Compound	Symmetry	Functional	Calculated absorption onset energy minus bandgap [eV]	E_onset (direct absorption, α = 10/μm) [eV]	Direct absorption coefficient at 589 nm [per μm]	Theoretical maximum power conversion efficiency of a 0.5 μm thick solar cell from direct absorption [%]
Ba2Ru7O18	P-1	r2SCAN shifted to the HSE06 gap	0.05	1.22	40	31.6
Br6CaOs	C2/m, no. 12	r2SCAN+rVV10 shifted to the HSE06 gap	0.53	2.89	4.5	16.9
NaSSeTa	P63mc, no. 186	r2SCAN shifted to the HSE06 gap	0.86	1.89	23	11.2
Cl8InNa2U	P2/m, no. 10	r2SCAN+U shifted to the HSE06 gap	0.16	3.80	0.66	14.6